Simulation summary

## GaAs(110), with one OH on each top Ga and one H on each top As, adsorbed product of the step O-H* + Hf(NMe2)4 → O-Hf(NMe2)3* + HNMe2, coverage 0.74 per nm²
r²SCAN on r²SCAN+rVV10 geometries results
remark: the surface is metastable, as it has a lower form; the product may have lower forms
shift of the vacuum level by the adsorbate (relative to the adsorbate-free surface): -0.26 eV

## bare α-Al2O3(0001), intact adsorbed HNMe2, coverage 0.73 per nm²
r²SCAN on r²SCAN+rVV10 geometries results
shift of the vacuum level by the adsorbate (relative to the adsorbate-free surface): -0.73 eV

## bare a-InGaZnO₄ surface, intact adsorbed HCOOH, coverage = 0.86/nm2
r²SCAN on r²SCAN+rVV10 geometries results
remark: one small patch, and a learned potential made the glass; at best metastable, as a reacted form is lower
shift of the vacuum level by the adsorbate (relative to the adsorbate-free surface): -0.47 eV

## α-cristobalite SiO2(101) with 4.9 single silanols per nm², adsorbed product of the step O-Hf(C5H5)(NMe2)2* + O3 → O-Hf(NMe2)2(C5H5O3)* (earlier: HfCp(NMe2)3 binds at O-H and loses NMe2 as HNMe2), coverage 0.61 per nm²
r²SCAN on r²SCAN+rVV10 geometries results
remark: the product may have lower forms
shift of the vacuum level by the adsorbate (relative to the adsorbate-free surface): -0.38 eV

## amorphous Si3N4 with 4.3 NH2 and 4.3 NH per nm², intact adsorbed AlMe2(OiPr), coverage 0.86 per nm²
r²SCAN on r²SCAN+rVV10 geometries results
remark: one small patch, and a learned potential made the glass; the surface is metastable, as it has a lower form
shift of the vacuum level by the adsorbate (relative to the adsorbate-free surface): 0.70 eV

## hydroxylated monoclinic HfO2(-111), with 2.3 terminal OH and 2.3 bridging OH per nm², intact adsorbed trimethyl(pyrrolidino)silane, coverage 0.76 per nm²
r²SCAN on r²SCAN+rVV10 geometries results
shift of the vacuum level by the adsorbate (relative to the adsorbate-free surface): -0.65 eV

## clean (100) surface of silicon with p(2×2) ordering of buckled dimers, reacted Mo(CO)6 (split into C5MoO5 (on Si) and CO (on Si)), coverage = 0.85/nm2
r²SCAN on r²SCAN+rVV10 geometries results
remark: other products may be lower
shift of the vacuum level by the adsorbate (relative to the adsorbate-free surface): -0.03 eV

## clean (100) surface of germanium with p(2×2) ordering of buckled dimers, reacted ZnEt2 (split into C2H5Zn (on Ge) and C2H5 (on Ge)), coverage = 0.78/nm2
r²SCAN on r²SCAN+rVV10 geometries results
remark: other products may be lower
shift of the vacuum level by the adsorbate (relative to the adsorbate-free surface): -0.38 eV

## AlN(101̄0) with coadsorbed NH₂ and H, one on each first-layer Al and N atom, respectively, adsorbed product of the step N-H* + SiH2Cl2 → N-SiH2Cl* + HCl, coverage = 1.08/nm2
r²SCAN on r²SCAN+rVV10 geometries results
remark: the product may have lower forms
shift of the vacuum level by the adsorbate (relative to the adsorbate-free surface): 1.25 eV

## OH-terminated MgO(111) with a bridging OH density of 13.1 nm⁻², intact adsorbed TiCl4, coverage = 1.09/nm2
r²SCAN on r²SCAN+rVV10 geometries results
remark: a bond of the surface opens
shift of the vacuum level by the adsorbate (relative to the adsorbate-free surface): 3.46 eV